Calculated properties

BaPbSr2Te4 [#47], temperature: 600, bands: hse06, doping: 21 | Boltzmann transport with scattering in proportion to the density of states (r2SCAN's bands fitted to HSE06's, with spin-orbit coupling) | thermoelectric power for 10²¹ electrons/cm³ at 600 K assuming a relaxation time inversely proportional to the density of states -46 μV K⁻¹ | thermopower at 600 K for hole doping of 10²¹ cm⁻³ in the DOS scattering model 95 μV K⁻¹
Cs2NiTe2 [Pbam], temperature: 600, doping: 21 | scattering in proportion to the density of states in r2SCAN with spin-orbit coupling | thermoelectric power for 10²¹ electrons/cm³ at 600 K assuming a relaxation time inversely proportional to the density of states -173 μV K⁻¹ | thermopower at 600 K for hole doping of 10²¹ cm⁻³ in the DOS scattering model 245 μV K⁻¹